DFT results

compound  symmetry  system  functional  computed band gap [eV]
HgCdSe2  P3m1  +1.5% shear strain between [1-100] and [0001]  DFT (PBEsol)  0.0
MgCd$_{5}$S$_{3}$Se$_{3}$  P3m1, trigonal  -  HSE06@PBE  1.7